When trigonal MnSeS in P3m1 (superlattice, 1/1 stacking) is calculated with PBEsol+DMFT, the largest lasting moment of a d shell in the paramagnet is 3.000 μB and the largest instantaneous moment of a d shell is 3.262 μB.

We ran PBEsol+DMFT on hexagonal Nb<sub>2</sub>SiC in P6<sub>3</sub>/mmc and found that its largest lasting moment of a d shell in the paramagnet is 0.000 μB, its largest instantaneous moment of a d shell is 1.686 μB and its mass enhancement of the quasiparticles is 1.058.

We ran PBEsol+DMFT on hexagonal BaSrNi<sub>2</sub>S<sub>6</sub> in P-6m2 (superlattice, 1/1 stacking) and found that its largest lasting moment of a d shell in the paramagnet is 0.020 μB and its largest instantaneous moment of a d shell is 1.101 μB.

When Au4 Fe1 Ni2 Ru1 in P4mm, No. 99 (superlattice with 2/2 periodicity) is calculated with PBEsol+DMFT, the largest lasting moment of a d shell in the paramagnet is 2.545 μB and the largest instantaneous moment of a d shell is 2.751 μB.